RuCp2 adsorbed on α-cristobalite SiO2(101) with 4.9 single silanols per nm², molecular adsorption, coverage 0.61 nm⁻²
functional: r²SCAN+rVV10
shortest nonbonded Ru···H distance between adsorbate Ru and surface H: 2.58 angstrom
largest Δr(Ru–C) upon adsorption: 0.020 angstrom

(2,4-dimethylpentadienyl)(ethylcyclopentadienyl)ruthenium adsorbed on Si(100)-(2×1), with one H on each dimer atom, coverage 0.85 per nm², intact
functional: r²SCAN+rVV10
shortest nonbonded Ru···H distance between adsorbate Ru and surface H: 3.00 angstrom
largest Δr(Ru–C) upon adsorption: 0.047 angstrom
largest change in C-C bond length on adsorption: -0.015 angstrom